When thermal ALD of TiSi2 on Si/Ti-terminated C54-TiSi2(131) (axes a < b < c) from Ti(N(CH3)2)3Cp, then Si2H6 (doses: 10 Pa for 2 s then 100 Pa for 10 s, with 5 s purges) is calculated with a mean-field microkinetic model on optB88-vdW//rev-vdW-DF2 (worse than guessing on published processes) (remark: this model missed its lab check; the precursor already loosens a ligand as it lands; the model has no sink for the precursor's carbon, so any that stays limits growth; saturation is unsure, as dense layers rebuild the surface; no growth of TiSi2, with solid SiC favoured; that may be false, as this functional puts deposition too far uphill), the net Si growth per cycle (100 °C) is 0.00 atoms/nm², the net Ti growth per cycle (100 °C) is 0.00 atoms/nm², the net Si growth per cycle (200 °C) is 0.00 atoms/nm², the net Ti growth per cycle (200 °C) is 0.00 atoms/nm², the net Si growth per cycle (300 °C) is 0.00 atoms/nm² and the net Ti growth per cycle (300 °C) is 0.00 atoms/nm².